Computed values

* RuNi3Si4 (space group R3), neutral Ni-on-Ru antisite, 32-atom cell: r2SCAN density of states within about 0.4 eV of the Fermi energy 0.281 states/eV per atom
* Sr6LiMgPd6 (space group C2/m, no. 12): HSE06 density of states within about 0.4 eV of the Fermi energy 0.349 states/eV per atom, energy of mixing ΔE_mix (reference states: Sr3MgPd3 and Sr3LiPd3, both in space group Cmcm) -1.763 meV atom⁻¹
* Na3SbCo2O6 (space group C2/m): BLYP net magnetic moment μ 0.50 μB/atom
* C2N2H5Cl (space group Cmc21), sheet, 3 layers: GW (G₀W₀@r²SCAN) (remark: doubtful: the result may have an error that comes from the set-up or the analysis) calculated direct gap E_g,dir 8.245 eV
* MnNi3Te3Se (space group R3m, no. 160): r2SCAN enthalpy of formation -0.18 eV atom⁻¹
* Zr2PtSi2 (space group Immm, no. 71), (100) slab, d_slab = 5.7 Å: PBEsol surface energy σ 2.38 J/m^2
* Ta2MoMnRu2 (space group I4mm, no. 107): HISS density of states within about 0.4 eV of the Fermi energy 0.483 states/eV per atom
* SnGeTe3 (space group Ima2, no. 46), (010) slab, d_slab = 12.6 Å: PBEsol average nearest-neighbor distance ⟨d_NN⟩ 2.812 Å, vertical distance between the film's topmost and bottommost nuclei 10.12 Å, shortest interatomic contact 2.718 Å
* CuGeAsTe (space group R3m): r2SCAN density of states within about 0.4 eV of the Fermi energy 0.273 states/eV per atom
* In3P2As (space group Cc, no. 9), (010) slab, d_slab = 6.3 Å: PBEsol ionization potential 5.12 eV
* KSr2RuO5 (space group Immm, no. 71): SevenNet-l3i5 (machine-learned potential) (remark: not the ground state) volume per atom 15.6 Å3/atom
* CaIn2Ir4Sn4, (001) film, about 14 Å thick (on the ordered crystal's own axes), with Si for the outermost Sn: PBEsol calculated energy gap 0.00 eV
* La3CdAlS7 (space group P63, no. 173), neutral point defect Cd_{La}, 24-atom host supercell, chemical potentials taken from the elemental phases: r²SCAN+SOC (remark: doubtful: it includes the strain energy of another functional's geometry) E_f 6.66 eV
* SiBiTe3, ultrathin sheet: PBEsol ionization potential 5.30 eV
* CaPtAl3 (space group Fmm2): r²SCAN+SOC volume per atom 19.6 Å3/atom
* tetragonal Zn2TiO4, vanadium substitutional on titanium, 1 in every 4 substituted: r2SCAN energy of substitution 2.21 eV
* SnS2 (space group I41/amd, no. 141), point defect Ca_{Sn}, 1 in every 8 substituted: PBEsol cell length c 10.68 Å, ⟨d⟩ from the doped site to its 6 NNs 2.806 Å, atomic volume change ΔΩ/Ω_0 3.575 %
* BaMgGa (space group P4/nmm, no. 129): WC density of states within about 0.4 eV of the Fermi energy 0.719 states/eV per atom
* Sr2Ag (space group Pnma, no. 62): vdW-DF3-opt1 (remark: doubtful: it includes the strain energy of another functional's geometry) enthalpy of formation -0.22 eV atom⁻¹
* GaAlBi2 (space group R3m), (11-20) surface, 4.5 Å film: HISS calculated direct gap E_g,dir 1.804 eV
* chalcopyrite CdSiAs2: HSE06 (remark: doubtful: it includes the strain energy of another functional's geometry) enthalpy of formation -0.21 eV atom⁻¹; vs measured: formation enthalpy = -74.5 kJ/mol
* CaMg5P4 (space group P-3m1, no. 164), (11-20) slab, d_slab = 4.2 Å: HSE06 electron affinity χ 2.82 eV
* Co8Ge (space group I4/mmm), neutral Co vacancy (next to 10 Co and 2 Ge), 27-atom cell, Co-rich: PBEsol E_f 1.63 eV
* SnGe6S3Te4 (space group Cm), neutral Ge vacancy (3-fold site), 28-atom cell, from the pure elements: HSE06 (remark: doubtful: it includes the strain energy of another functional's geometry) E_f 0.32 eV